Formula	Space group	Case	Theory	E_onset (α = 10 μm⁻¹) [eV]	Reflectivity at 589 nm [%]	n at 589 nm	k at 589 nm	n at 193 nm	k at 193 nm	lab value
rubidium silver zirconium selenide (Rb₂Ag₂ZrSe₄)	C222, No. 21	at 1 GPa	LAK	3.031	18.70	2.524	0.000	1.862	1.044	-
CdO	P3m1	-	HSE06 hybrid DFT	1.447	15.32	2.077	0.586	1.818	0.597	CdO (monteponite (halite type), Fm-3m): refractive index = 2.49 (at 589 nm)